First-principles data

[transition-state theory on ωB97M-V//r2SCAN+rVV10] diamond(100)-(2×1), with one F on each dimer atom, etch step H(g) → H (on its neighbour C), with the surface's C-C parted (the first reaction of H• near the C-C back bond of (*C)2(*CF)CF), 1.01 nm² cell (remark: r2SCAN+rVV10 missed its lab check on barriers; a higher saddle may lie on the way; another bond may react more easily; semilocal DFT tends to lower or remove radicals' barriers): log10 of the rate in s⁻¹ at which a free site reacts over the barrier with the gas at 1 Torr, 25 °C = -26.4, log10 of the rate in s⁻¹ at which a free site reacts over the barrier with the gas at 1 Torr, 250 °C = -13.1, log10 of the rate in s⁻¹ at which a free site reacts over the barrier with the gas at 1 Torr, 600 °C = -6.0
[optB88-vdW//rev-vdW-DF2] the reaction AlH2* + CuI* → AlH2I* + Cu* on Al/Cu-terminated η2-CuAl(001) (axes b < c < a) (remark: this method puts whole depositions too far uphill): reaction energy at infinite separation of the adsorbed species = 0.37 eV
[HSE06] monoclinic HfO2 [P21/c, No. 14], point defect Ir_Hf, charge 0, spin 1/2, about C1 symmetry, nucleus: Ir with 6 O at 1.94 to 2.13 Å, part of the defect and with the most spin: net unpaired spin inside the atomic Voronoi polyhedron = 0.749 electrons, atomic s spin population ρ_s (PAW sphere) = 0.055 electrons, p-projected spin magnetization within the atom's PAW sphere = 0.006 electrons, atomic d spin population ρ_d (PAW sphere) = 0.737 electrons, f-projected spin magnetization within the atom's PAW sphere = 0.001 electrons
[r2SCAN+rVV10] Lu-doped anatase TiO2 with 1 Lu on the Ti sublattice and 1 H at interstitial sites per 16 f.u., lowest arrangement found, stress-free (remark: this method missed its lab check; the rutile cell can't hold a distortion that may lower it; these methods wrongly put other TiO2 phases below rutile): total-energy difference (this phase minus rutile) = 8.2 meV per formula unit
[ωB97M-V/C-PCM//B3LYP-D4] neutral Si–N hydrolysis of Si(NH2)2(OH)-NHSiH3 (Si3N4 cluster model) in water, 6 further explicit waters, in pure water, associative path (remark: this method missed its lab check; in ωB97M-V/SMD it lies below a neighboring minimum, so is no barrier from that side): relative Gibbs energy of TS1 (Si-O formation, 25 °C, separated reactants taken as zero) = 57.7 kJ/mol, ΔG‡(TS2, H transfer) measured from the separated reactants at 25 °C = 53.9 kJ/mol, Gibbs free energy change at 25 °C from the separated reactants to the third transition state (2 H transfers) = 50.0 kJ/mol, ΔG (separated reactants → TS5, H transfer, T = 25 °C) = 35.2 kJ/mol, Gibbs energy ΔG of transition state 6 (silicon–nitrogen bond cleavage) at 25 °C referenced to the reactants at infinite separation = 25.0 kJ/mol
[r2SCAN+rVV10] α-cristobalite SiO2(101) with 4.9 single silanols per nm², band of the symmetric N-C stretch of CH3 bonded to N (3 modes per cell) at the reacting site after the step Zr-O-H* + Hf(NMe2)4 → Zr-O-Hf(NMe2)3* + HNMe2 (earlier: ZrCl4 binds at O-H and loses Cl as HCl, then H2O replaces the grafted group's Cl with OH, releasing HCl (three times)), 1.6 nm² cell (remark: the product may have lower forms): d_avg of the bonds involved in the stretching mode = 1.454 Å, k_∥ (Cartesian, interatomic, along the bond) = 19.8 eV/Å², contribution of the assigned motion to the band = 77 %
[HSE06] V_N–F complex near the Si(001)/Si2N2O interface, 0.2 Å into the Si from interface 1 (remark: one site in one model): net spin moment, q = 0 = 0.00 Bohr magnetons, F–Si bond length, the shortest bond of the F atom, in charge state 0 = 1.637 Å, net atomic charge on the F atom from IAO population analysis, charge state 0 = -0.54 e
[PBE0-D3(BJ) on r2SCAN+rVV10 geometries] a-ZrSiO4, reaction Si-O + NH3 → Si-NH2 + H-O of one molecule with one Si-O bond, lowest found in a search over such bonds (remark: barely checked against measurements; a learned potential made the glass; probably about 0.2 eV too low, to judge by coupled cluster on molecules; the search is unsure in glasses with a metal; a higher saddle may lie on the way): transition state energy E_TS (referenced to the free gas and pristine glass) = 0.01 eV